* the gas-phase dissociative electron attachment e⁻ + GaClI2 → GaClI + I⁻: CCSD(T)//ωB97X-D3(BJ) (remark: not checked against measurements) thermochemical threshold at 0 K -0.11 eV
* iridium, Ir-vacancy-assisted migration of Ir-site Nb, path: the lowest for long-range travel: PBEsol migration energy 2.70 eV
* borophosphosilicate glass with a 3:2:14 molar ratio of boron to phosphorus to silicon (model composition Si28B6P4O75), reaction B-O + HCl → B-Cl + H-O of one molecule with one B-O bond, at one 1.37 Å bond chosen for a low-energy saddle point, where the B under attack has 3 O neighbours and the leaving O has 1 B and 1 Si, its other bond lying at 127° to this one: rev-vdW-DF2 on r²SCAN+rVV10 geometries (remark: barely checked against measurements; the glass is a bond-switching model; probably about 0.2 eV too low, to judge by coupled cluster on molecules; the attacked bond doesn't fully break) barrier height ΔE‡ relative to the infinitely separated molecule and glass 0.77 eV, Ea (from the molecule's lowest state next to the bond) 0.93 eV
* Si40C44H60 model of a-SiC:H at 42 at% H, reaction Si-Si + HCl → Si-Cl + H-Si of one molecule with one Si-Si bond, at one 2.39 Å bond picked as typical, with the attacked Si bonded to 2 C and 2 Si, and the leaving Si to 1 H, 2 C and 1 Si at angles of 98°, 116° and 116° to the bond: r²SCAN+rVV10 (remark: this method missed its lab check on reaction energies; the glass is a bond-switching model) ΔEr with respect to the isolated gas molecule and the empty glass host (exothermic if < 0) -0.58 eV
* polar orthorhombic (space group No. 29, Pca2_1) ZrO2 containing V on 12.5% of cation sites and compensating cation-site vacancies on 3.12% of cation sites, zero stress, single Zr27V4O64 SQS, lowest-energy unconstrained switching path found, 32 f.u. reversed: HSE06 on r²SCAN+rVV10 geometries calculated bandgap (at the transition state) 3.17 eV
* missing O atom near the interface of amorphous SiO2 with amorphous InGaZnO4, in the amorphous InGaZnO4, 0.7 Å away from interface 2: HISS (remark: one site in one model; shallow levels aren't counted; a lower structure may be missing) charge state stable throughout the band gap of amorphous InGaZnO4 2 e
* amorphous HfO2 with 6.7 OH per 100 Å² of surface, reaction O-H* + Hf(MeCp)2Me(OMe) → O-Hf(MeCp)2(OMe)* + CH4 (Hf(MeCp)2Me(OMe) = methoxo(methyl)bis(methylcyclopentadienyl)hafnium), A = 1.19 nm² per cell: r²SCAN+rVV10 (remark: not checked against measurements; one patch of a glass that a learned potential made) ΔE, separated reactants → adsorbed products -2.82 eV, reaction energy between isolated reactants and isolated products -2.50 eV, byproduct desorption energy, E_des 0.32 eV
* gaseous Rh(MeCp)(cod), name: (1,5-cyclooctadiene)(methylcyclopentadienyl)rhodium: ωB97M-V//ωB97X-D3(BJ) energy change of the cation on relaxation from the neutral geometry -0.57 eV
* an isolated pair of neutral P and Ti atoms, lowest electronic state found, head-on collision, by centre-of-mass energy: scalar-relativistic PBE0 (remark: not checked against measurements) apsis of the collision at 1 eV 1.642 Å, apsis of the collision at 3 eV 1.568 Å, apsis of the collision at 10 eV 1.404 Å, apsis of the collision at 30 eV 1.180 Å, apsis of the collision at 100 eV 0.926 Å, apsis of the collision at 300 eV 0.687 Å
* gaseous [AlMe2Br]2: PBE0-D3(BJ) R(Al-C), central atom-ligand 1.943 Å, R(Al-Br), central atom-ligand 2.477 Å, q(Al) of the central atom, IAO 0.96 e, q(Al) of the central atom from Bader analysis 2.31 e, M–M distance, where M is the central atom 3.399 Å
* Cl loss from adsorbed SiCl2N(C(CH3)(NCH(CH3)2))(CH(CH3)2) to give SiClN(C(CH3)(NCH(CH3)2))(CH(CH3)2)* and Cl* on the Si termination of CoSi2(111): harmonic transition-state theory on rev-vdW-DF2 (remark: this method missed its lab check on barriers) log10 kf(200 °C) in s⁻¹ 8.1, log10 kf(300 °C) in s⁻¹ 9.0, log10 kf(400 °C) in s⁻¹ 9.7, log10 kb (s⁻¹ per site, unit coverages) at 300 °C 8.3
* platinum silicide [Pnma], point defect Co_{Pt}: r²SCAN + defect scattering theory (remark: not checked against measurements; the crystal distorts easily, so it may depend on the cell; spin-orbit coupling would change it) Tr(Δρ0)/(3c) (c → 0) 1.27 μΩ cm per at.%
* indium gallium zinc oxide [R3m], point defect Ta_{Zn}, ordered host, defect in charge state +3: HSE06 (remark: its small supercell probably lowers the symmetry) minimum principal value of the onsite force-constant tensor Φii of the tantalum atom 38.2 eV/Å², on-site force constant of Ta along the intermediate principal axis 50.6 eV/Å², Ta self-force constant along the stiffest principal axis 50.6 eV/Å²
* reaction [Cu(H2O)4]⁺ + C3H6NO2⁻ ⇌ [Cu(C3H6NO2)(H2O)] + 3 H2O in aqueous solution, ligand, in any protonation state: β-alaninate: ωB97M-V/SMD//B3LYP-D4 with 12 explicit outer waters (remark: this method missed its lab check; the method's mean absolute error on like measurements is 1.8 log units) log₁₀ K_bind (25 °C) 5.7, standard free energy of reaction (ΔG°_r, 25 °C) -32.7 kJ/mol
* the gas-phase ion-pair formation e⁻ + MoOCl(OMe) → MoCl(OMe)⁺ + O⁻ + e⁻: ωB97M-V//ωB97X-D3(BJ) (remark: not checked against measurements) thermochemical threshold at 0 K 12.59 eV
* trimethylaluminium on clean Re(0001), adsorbed as the whole molecule, 0.95 per square nanometre: rev-vdW-DF2 (remark: the same calculation in r2SCAN+rVV10 missed its lab check) adsorption energy relative to ½ Al2Me6 -1.36 eV
* gas-phase dissociative ionization e⁻ + Si(CH2Ph)Cl3 → Si(CH2Ph)Cl2⁺ (rearranged) + Cl + 2 e⁻: ωB97M-V//ωB97X-D3(BJ) (remark: not checked against measurements) thermochemical threshold at 0 K 11.49 eV
* one added water molecule (whole or as two hydroxyls) in amorphous In-Zn oxide (In:Zn = 2:1), at a site beside a void where it rests at charge 0 as two hydroxyls, with O bonded to Zn at 1.94 Å, In at 2.24 Å, and O bonded to Zn at 2.10 Å, In at 2.21 Å, In at 2.25 Å, Fermi level at the conduction band minimum, against water vapour: HISS (remark: a learned potential made the glass; not checked against measurements, and a related check on crystals missed; without dispersion; one site in one model) formation energy of the defect in the 0 charge state -2.43 eV
* wurtzite BeO [P63mc], In on Be's site, charge -1: HSE06 (remark: from a small supercell, whose images affect the defect strongly) minimum principal value of the onsite force-constant tensor Φii of the indium atom 17.2 eV/Å², on-site force constant of In along the intermediate principal axis 18.1 eV/Å², In self-force constant along the stiffest principal axis 18.1 eV/Å²
* planar-constrained hexagonal h-Al0.67Sc0.33N with 16.7% of the cations replaced by Ga, εxx = εyy = -3% referred to the wurtzite phase's (0001) plane, one SQS realization, Al24Sc16Ga8N48: r²SCAN+rVV10 effective coordination number (ECN) of N 3.1, mean bond length of nitrogen atoms 1.835 Å
* bare Cu(111) versus amorphous SiO2 with 4.1 OH per nm², initial uptake of (cyclopentadienyl)tris(dimethylamido)hafnium after the inhibitor bis(dimethylamino)dimethylsilane (100 Pa; a layer with a one-molecule gap in each cell wherever it stays), precursor at 10 Pa: transition-state theory on rev-vdW-DF2//r²SCAN+rVV10 (no better than guessing on published processes) (remark: this method missed its lab check on sticking probabilities; first steps on ideal surfaces, not a film's selectivity; one patch of a glass that a learned potential made; the slab has a lower form; this approach missed its lab check on selectivity; uptake on Cu(111) may be too high; uptake on SiO2 may be too high) log10 uptake rate on Cu(111) minus log10 uptake rate on SiO2 at 150 °C -0.8, log10 uptake rate on Cu(111) minus log10 uptake rate on SiO2 at 250 °C -0.6
* gas-phase dissociative electron attachment e⁻ + Zr(OMe)4 → Zr(OMe)3 + OCH3⁻: ωB97M-V//ωB97X-D3(BJ) (remark: not checked against measurements) thermochemical threshold at 0 K 3.35 eV
* Mo(PF3)5 on Si-terminated tetragonal MoSi2(112): RPBE//rev-vdW-DF2 (remark: the same calculation in rev-vdW-DF2 missed its lab check) formation energy referenced to solid Mo and gas-phase HF, PH3 and H2 -5.99 eV
* alpha-Al2O3 [R-3c], F on O's site next to interstitial H, charge -2, C1 symmetry, local vibrational mode: the 2nd highest of 3, a bend or wag of H across its bonds to Al and Al: r2SCAN harmonic frequency shift on replacing the defect's hydrogen with deuterium -368.5 cm^-1, H/D wavenumber ratio in the harmonic approximation on deuteration of the defect 1.368